First-principles data

crystal  theory  interface energy [J/m2]
VNi$_2$Ga/6H-SiC (0001) stack  DFT (r2SCAN)  1.52
Zr5Si3 on Si(001), with segregated Te  DFT (r2SCAN)  0.91
V3Pt on CdSe(0001)  DFT (r2SCAN)  1.03
Pt3Pb on Si(111)  DFT (r2SCAN)  -2.30
TaMoN/β-Ga$_2$O$_3$ (100) stack  DFT (r2SCAN)  -1.94
Au/CdSe (10$\bar{1}$0) stack  DFT (r2SCAN)  0.53
Gd$_3$Si$_5$/AlSb (110) stack  DFT (r2SCAN)  0.05
TaRh$_3$/Si (110) stack  DFT (r2SCAN)  -0.73
Ti$_2$Ga$_3$/SiGe (100) stack  DFT (r2SCAN)  0.81
Cr$_3$Ga/CdS (0001) stack  DFT (r2SCAN)  1.17
NiB/GaN (0001) stack  DFT (r2SCAN)  1.45
Nb$_5$Te$_4$/Si (110) stack  DFT (r2SCAN)  0.78
CuSe$_2$/ZnO (10$\bar{1}$0) stack  DFT (r2SCAN)  0.96
ScIr on β-Ga2O3(-201)  DFT (r2SCAN)  -1.03
YIr/ZnO (0001) stack  DFT (r2SCAN)  -2.07
TiGe$_2$/4H-SiC (000$\bar{1}$) stack  DFT (r2SCAN)  1.30
Zr$_3$Si$_2$/Si (100) stack, with interfacial Pd  DFT (r2SCAN)  0.57
IrGa/BAs (001) stack  DFT (r2SCAN)  0.96
ScNiSi/ZnO (0001) stack  DFT (r2SCAN)  -2.80
HfIr3 on AlSb(001)  DFT (r2SCAN)  0.83
Ta$_2$AlC/AlSb (001) stack  DFT (r2SCAN)  1.39
Ti$_5$Si$_3$/GaN (10$\bar{1}$0) stack  DFT (r2SCAN)  0.67
TaSn2 on Ge(110)  DFT (r2SCAN)  0.80
HfAl3 on Ge(110)  DFT (r2SCAN)  0.99